[r²SCAN+U+rVV10] Mn₂IBr₃ (space group P3̄m1): mh* (ab plane) = 1.2 mₑ
[r²SCAN+U] Cs2U3(HPO3)4(PO4)2 (space group C2/m): C46 = -4.4 GPa
[r2SCAN meta-GGA] Ba₂ScIrO₆ (space group Fm3̄m): free-carrier plasma energy without interband screening = 2.01 eV, energy of the lowest-lying plasmon = 0.98 eV, extent of the optically clear region above the plasmon energy = 0.97 eV, percentage of solar radiation absorbed by an opaque slab = 78 %, daylight transmittance of a 10 nm film = 70 %, average interband ε₂ between 800 and 2500 nm = 0.32
[r2SCAN meta-GGA] Ru₂SnSi (space group P4/mmm): enthalpy of formation = -0.29 eV per atom
[r2SCAN meta-GGA] Zr₃FeZn (space group Fmmm): volume = 19.2 Å³ per atom
[r2SCAN meta-GGA] LaNiRh₂B (space group P4/mmm): EFG Vzz (Ni) = 1.21 ×10²¹ V/m², quadrupole asymmetry parameter for nickel = 0.00, modulus of the nickel nuclear quadrupole coupling e²Qq/h = 4.75 MHz, highest zero-field quadrupole resonance frequency of the Ni nuclei = 2.37 MHz, EFG Vzz (Rh) = -6.57 ×10²¹ V/m², quadrupole asymmetry parameter for rhodium = 0.17
[r²SCAN+rVV10] Li₂Pd(OH)₆ (space group P3̄): me* = 1.70 mₑ
[r2SCAN meta-GGA] Mg₂Ag₃Ga₂ (space group Immm): resistivity × MFP, worst axis = 13.7 ×10⁻¹⁶ Ω m²
[HSE06 hybrid DFT] Mn₂NbV₃O₁₂ (space group Pm): computed band gap = 2.14 eV
[r2SCAN meta-GGA] Zr₂Co₂Pt (space group P4/mbm): free-carrier plasma frequency = 3.70 eV, root mean square (RMS) electron velocity on the Fermi surface = 3.59 ×10⁵ m/s, ρλ = 13.7 ×10⁻¹⁶ Ω m², ωp,min = 3.58 eV, largest principal value of ωp = 3.94 eV, resistivity × MFP along the best axis = 12.2 ×10⁻¹⁶ Ω m²
[HSE06 hybrid DFT] CoPtF₆ (space group R3̄): computed band gap = 3.50 eV
[r2SCAN meta-GGA] AlAmTaO5 (space group C2/c): minimum Al–O interatomic distance = 1.76 Å, minimum Ta–O interatomic distance = 1.95 Å, minimum Am–O interatomic distance = 2.44 Å
[r2SCAN meta-GGA] LiCrUSe₄ (space group Imma): free-carrier plasma frequency = 0.18 eV, root mean square (RMS) electron velocity on the Fermi surface = 1.25 ×10⁵ m/s, ωp,min = 0.14 eV, largest principal value of ωp = 0.22 eV, current spin polarisation P = 100 %
[r²SCAN+rVV10] CsTlY₂S₄ (space group P6̄m2): mh* (ab plane) = 1.6 mₑ, effective hole mass along the crystallographic c axis = 0.49 mₑ
[r2SCAN meta-GGA] BaSrHfSnO₆ (space group F4̄3m): 5p-projected electron count per Ba site in the occupied bands = 5.9, barycentre of the filled part of the Ba 5p band referenced to the valence band edge Ev = -10.34 eV, 5d-projected electron count per Hf site in the occupied bands = 1.8, barycentre of the filled part of the Hf 5d band referenced to the valence band edge Ev = -2.86 eV, 5s-projected electron count per Sn site in the occupied bands = 0.6, barycentre of the filled part of the Sn 5s band referenced to the valence band edge Ev = -6.30 eV
[r2SCAN meta-GGA] NdZnTl (space group P6₃/mmc): L* = 74, a* = 4, CIELAB b* = 1, C* = 4